Simulation summary

Crystal & Space group & Case & Theory & Result \\
\hline
tetragonal diruthenium trisilicide & - & +1.5% equibiaxial strain in (001) & DFT (PBEsol) & out-of-plane strain normal to (001) -1.209 % \\
Li₄ZnCd₃As₄ & No. 215 & external pressure of 2 GPa & DFT (PBE) & volume 19.6 A^3/atom \\